DFT results

Within harmonic transition-state theory on optB88-vdW//rev-vdW-DF2, the reaction Rh(hfac)(CO)2* → Rh(CF3C(O)CC(CF3)O)(CO)2* + H* on Rh(111) precovered with 0.6 hfac per nm² (1.57 nm² cell, hfac: hexafluoroacetylacetonate) (remark: the same calculation in rev-vdW-DF2 missed its lab check on clean surfaces' barriers; may be too fast, as any rise to the separated fragments isn't counted) is found to have a log10 of the forward rate constant in s⁻¹ (200 °C) of -0.2, a log10 of the forward rate constant in s⁻¹ (300 °C) of 2.3, a log10 of the forward rate constant in s⁻¹ (400 °C) of 4.0 and a log10 of the reaction probability per collision from the gas (300 °C, if the layer doesn't block it) of 0.0.
Within harmonic transition-state theory on r2SCAN+rVV10//rev-vdW-DF2, the reaction Ru(Me-amd)2(CO)2* → Ru(Me-amd)2(CO)* + CO* on Ru(0001) precovered with 5.0 O per nm² (1.59 nm² cell, Me-amd: N,N'-dimethylacetamidinate) (remark: the same calculation in rev-vdW-DF2 missed its lab check on clean surfaces' barriers; may be too fast, as any rise to the separated fragments isn't counted) is found to have a log10 of the forward rate constant in s⁻¹ (200 °C) of 8.0, a log10 of the forward rate constant in s⁻¹ (300 °C) of 8.9, a log10 of the forward rate constant in s⁻¹ (400 °C) of 9.6 and a log10 of the reaction probability per collision from the gas (300 °C, if the layer doesn't block it) of 0.0.